Relaxed structures from a DFT study of the gas-phase protolysis RuOF4 + CH3OH → RuO(CH3O)F3 + HF

They can include metastable forms and fragments. Learned potentials proposed many of the starting structures.

A free molecule (1 C, 3 F, 3 H, 2 O and 1 Ru atoms, singlet), relaxed in ωB97X-D3(BJ):
10
pbc="F F F"
Ru 1.043 -0.613 0.387
C -1.347 0.797 -0.295
H -1.934 0.018 0.212
H -1.349 0.615 -1.378
H -1.778 1.787 -0.082
O -0.01 0.868 0.209
F 2.311 -1.397 -0.689
F 2.361 0.657 0.634
F -0.105 -1.444 -0.812
O 0.81 -1.287 1.813

A free molecule (1 C, 3 F, 3 H, 2 O and 1 Ru atoms, triplet), relaxed in ωB97X-D3(BJ):
10
pbc="F F F"
Ru 1.066 -0.593 0.258
C -1.338 0.869 -0.278
H -1.944 0.271 0.416
H -1.423 0.464 -1.295
H -1.65 1.923 -0.251
O 0.034 0.869 0.143
F 2.327 -1.228 -0.881
F 2.39 0.432 1.066
F -0.201 -1.521 -0.778
O 0.739 -1.486 1.6

The reactants' complex (1 C, 4 F, 4 H, 2 O and 1 Ru atoms, singlet), relaxed in ωB97X-D3(BJ):
12
pbc="F F F"
Ru 1.073 -0.603 0.946
F 0.184 0.352 2.271
F 1.42 -0.977 -0.827
F -0.485 -1.599 0.748
F 2.126 0.893 0.726
O 2.001 -1.597 1.758
C -1.134 0.44 -1.281
H -0.441 0.064 -2.042
H -1.685 1.306 -1.677
H -1.829 -0.361 -0.988
O -0.333 0.857 -0.164
H -0.896 1.226 0.53
